Calculated properties

We ran scalar-relativistic ωB97M-V on a pair of neutral Si and Ta atoms in vacuum (lowest-energy state found, with respect to the isolated atoms) (remark: not checked against measurements; lacks spin-orbit coupling, which matters here) and found that its interaction energy (1.5 Å apart) is 11.70 eV, its interaction energy (1.6 Å apart) is 6.440 eV, its interaction energy (1.8 Å apart) is 0.541 eV, its interaction energy (2 Å apart) is -1.914 eV and its interaction energy (2.2 Å apart) is -2.491 eV.

We ran HSE06 (partly with r²SCAN force constants) + T-matrix and Boltzmann transport on Sc on Si's site in 4H-SiC (P63mc) (4H polytype, quasi-cubic (k) Si site, charge -1, no free-carrier scattering, 1e20 defects/cm³) (remark: the same calculation in r2SCAN missed its lab check on dopants that give free carriers; from a small supercell, whose images affect the defect strongly) and found that its mean phonon-defect scattering rate from the mass change alone (2 THz) is 0.027 ns⁻¹, its mean phonon-defect scattering rate from the mass change alone (3 THz) is 0.15 ns⁻¹, its mean phonon-defect scattering rate from the mass change alone (4 THz) is 0.56 ns⁻¹, its mean phonon-defect scattering rate from the mass change alone (6 THz) is 4.9 ns⁻¹, its mean phonon-defect scattering rate from the mass change alone (8 THz) is 40 ns⁻¹ and its mean phonon-defect scattering rate from the mass change alone (12 THz) is 28 ns⁻¹.

We ran ωB97M-V//ωB97X-D3(BJ) on the product complex (PC) for the ligand exchange TaF₅(g) + SiH₂I₂(g) → TaF₄I(g) + SiH₂FI(g) (singlet state) (remark: not checked against measurements) and found that its enthalpy at 298 K relative to the separated reactants is -38.2 kJ/mol.

When the gas-phase dissociative ionization e⁻ + iBu → C3H6⁺ + CH3 + 2 e⁻ (parent molecule: isobutyl radical) is calculated with r²SCAN-D4//ωB97X-D3(BJ) (remark: not checked against measurements), the thermochemical threshold energy at 0 K is 10.25 eV.

We ran r²SCAN+rVV10 on WF₆ adsorbed on Ir(111)-(2×2)-O with 0.25 ML O in fcc hollows (0.98 intact molecules per nm²) (remark: not checked against measurements; partly dissociated, with a bond stretched by over 18%; a bond of the surface opens) and found that its adsorption energy (negative if bound) is -0.98 eV.

When a freestanding 0.91-nm-thick (111)-oriented thin film of Mo (molybdenum) (Im-3m, cubic) (number of atomic layers: 10, T: 300 K, transport axis: [1-21]) is calculated with PBEsol + non-self-consistent spin-orbit coupling on rescaled r²SCAN geometries (remark: not checked against measurements), the ballistic conductance per width is 6.88 G₀/nm, the ballistic conductance per cross-sectional area is 0.590 ×10¹⁵ S/m², the ratio to the bulk's ballistic conductance per area is 0.466 and the ratio to the bulk's conductivity (at the same constant relaxation time) is 0.174.

We ran r²SCAN+rVV10 on hexafluoroacetylacetone (enol) adsorbed on hydroxylated α-Al2O3(0001), with 15.3 bridging OH per nm² (coverage 0.73 per nm², reacted: split into C5HO2F6 (unbound) and H (on O), 1 O-H bond opened) (remark: not checked against measurements; other products may be lower) and found that its reactive adsorption energy from the gas (negative if exothermic) is -1.24 eV.

We ran r²SCAN+rVV10 on the etch step (*Si)2SiF2 + HF(g) → (*Si)SiF3 + *SiH (HF breaking the Si-Si back bond; once the site has reacted with 1 HF) on Si(100)-(2×1), with one H on each dimer atom (1.18 nm² cell) (remark: this method missed its lab check on barriers) and found that its activation barrier (from the adsorbed state) is 1.44 eV, its transition-state energy (relative to the separated reactants) is 1.14 eV and its reverse barrier is 2.43 eV.

When a Si atom (bonded to 2 F) of gaseous silicon difluoride (SiF2) (free molecule) is calculated with RPBE ΔSCF on r²SCAN+rVV10 geometries, the core-level Si 2p3/2 binding energy (from the vacuum level, calibrated to one measured line) is 110.04 eV and the core-level Si 2p3/2 binding-energy shift (relative to Si bonded to 4 H in gaseous SiH4) is 2.94 eV.

We ran r²SCAN + T-matrix and Boltzmann transport on As on O's site in wurtzite ZnO (P63mc) (charge -1, no free-carrier scattering, averaged over directions) (remark: this method missed its lab check on dopants that give free carriers; the defect's scattering is probably a little low) and found that its lattice thermal conductivity at 300 K (1e17 defects/cm³) is 48.0 W/(m K), its lattice thermal conductivity at 300 K (1e18 defects/cm³) is 47.4 W/(m K), its lattice thermal conductivity at 300 K (1e19 defects/cm³) is 42.8 W/(m K), its lattice thermal conductivity at 300 K (1e20 defects/cm³) is 28.0 W/(m K) and its lattice thermal conductivity at 300 K (1e21 defects/cm³) is 11.7 W/(m K).

We ran r²SCAN on an H atom (of a hydroxyl; nearest O at 0.993 and 1.78 Å; its O has Zn at 1.92 Å (which has 4 O), Zn at 2.03 Å (4 O), Zn at 2.14 Å (4 O)) at interstitial H (charge -1; as a hydroxyl; nearest metals Zn at 2.4 Å, Zn at 2.4 Å, Zn at 2.6 Å, Zn at 2.6 Å and Zn at 2.7 Å) in amorphous gallium zinc oxide with an atomic Ga:Zn ratio of 1:5 (remark: such values missed their lab check, which had only other elements; a learned potential made the glass; metals trap two of the electrons, and in HSE06 such forms are almost never as stable as charge +1; includes a lasting rearrangement of the glass) and found that its quadrupole coupling C_Q of ²H is 0.212 MHz and its field-gradient asymmetry η is 0.07.

When the reaction O-[C3H9Si]* + Si2Cl6 → O-Si(SiCl3)Cl2* + [C3H9Si]Cl at a full inhibitor layer of (dimethylamino)trimethylsilane (bound by SiMe3(NMe2) + H* → SiC3H9* + C2H7N; 2.8 per nm²) on a-SiO₂ with an OH site density of 4.1 sites/nm² (lateral cell area: 1.45 nm²) is calculated with rev-vdW-DF2//r²SCAN+rVV10 (remark: not checked against measurements; one patch of a glass that a learned potential made; the slab has a lower form), the reaction energy (from the separated reactants to the adsorbed products) is 0.04 eV and the reaction energy (from the separated reactants to the separated products) is 0.11 eV.